Simulation summary

Calculations on Sc substituting for W in a sheet of WTe2 (1 in 12) with PET-OMat-S (machine-learned potential) yield an energy of substitution of -1.9 eV. Calculations on the (112̄0) facet of NaCuCl₂ [P3m1] (6.1 Å film) with PBE yield an average distance from each atom to its closest neighbor of 2.359 Å, a separation of the film's two opposite outermost atomic planes of 4.644 Å and a smallest interatomic separation of 2.241 Å. Calculations on a slab cut parallel to the (001) plane of Fe (about 8 Å thick, with Ni for the outermost Fe) with PBEsol yield a maximum atom-resolved spin moment of 2.391 μ_B. With PET-OMat-S+D3(BJ) (machine-learned potential), we obtain for a neutral Sb interstitial in Ga3PAsSb [Imm2] (30-atom cell, from the pure elements) a formation energy E_f of 2.9 eV.